Within SevenNet-l3i5 (machine-learned potential), Hg4ZnSeTe4 [I-4] is found to have a C44 of 19.92 GPa, a ν (Hill average) of 0.339, a longitudinal acoustic velocity (polycrystalline average) of 2.784 km/s, a transverse elastic wave velocity in the polycrystal of 1.374 km/s and a Debye temperature from elastic constants of 141.7 K. In2Al2PSb3 [P3m1] was studied in PET-OMAD-S (machine-learned potential), where its C44 equals 21.65 GPa. Within DFT-r2SCAN, MoCd3 [Pm-3m] is found to have a C44 of 70.38 GPa, a ν (Hill average) of 0.296, a longitudinal acoustic velocity (polycrystalline average) of 4.437 km/s, a transverse elastic wave velocity in the polycrystal of 2.390 km/s and a Debye temperature from elastic constants of 299.1 K. YAlN2 [R-3m] was studied in PET-OMAD-S (machine-learned potential), where its C44 equals 97.22 GPa, its ν (Hill average) equals 0.296, its longitudinal acoustic velocity (polycrystalline average) equals 7.827 km/s, its transverse elastic wave velocity in the polycrystal equals 4.210 km/s and its Debye temperature from elastic constants equals 624.8 K. Within SevenNet-0 (machine-learned potential), SrAgSH [P4/nmm] (remark: doubtful: it relaxed to a cell whose proportions differ from the given one's by over 8%) is found to have a C44 of 22.91 GPa, a ν (Hill average) of 0.328, a longitudinal acoustic velocity (polycrystalline average) of 3.888 km/s, a transverse elastic wave velocity in the polycrystal of 1.967 km/s and a Debye temperature from elastic constants of 248.5 K. Within SevenNet-0 (machine-learned potential), Cd6S4SeTe [P3m1] is found to have a C44 of 11.63 GPa, a ν (Hill average) of 0.367, a longitudinal acoustic velocity (polycrystalline average) of 3.593 km/s, a transverse elastic wave velocity in the polycrystal of 1.647 km/s and a Debye temperature from elastic constants of 181.2 K. PbSi2C3 [I-4m2] was studied in PET-OMat-S (machine-learned potential), where its C44 equals 112.3 GPa. Within PET-OMat-S (machine-learned potential), NiZnSn2 [P-3m1] is found to have a C44 of 32.66 GPa. Within MACE-MPA-0+D3(BJ) (machine-learned potential), Y2Ga2AlN5 [R-3m] is found to have a C44 of 89.55 GPa, a ν (Hill average) of 0.312, a longitudinal acoustic velocity (polycrystalline average) of 7.068 km/s, a transverse elastic wave velocity in the polycrystal of 3.694 km/s and a Debye temperature from elastic constants of 551.8 K. Hf2Sn2PI [P4mm] was studied in DFT-PBE, where its C44 equals 13.31 GPa. La3Sn [Pm-3m] was studied in DFT (LDA), where its C44 equals 33.69 GPa, its ν (Hill average) equals 0.280, its longitudinal acoustic velocity (polycrystalline average) equals 3.422 km/s, its transverse elastic wave velocity in the polycrystal equals 1.893 km/s and its Debye temperature from elastic constants equals 201.5 K. Ge3Si [P-4m2] was studied in PET-OMAD-S (machine-learned potential), where its C44 equals 53.65 GPa, its ν (Hill average) equals 0.245, its estimated Vickers hardness (empirical correlation) equals 6.490 GPa, its longitudinal acoustic velocity (polycrystalline average) equals 5.234 km/s, its transverse elastic wave velocity in the polycrystal equals 3.041 km/s and its Debye temperature from elastic constants equals 358.7 K.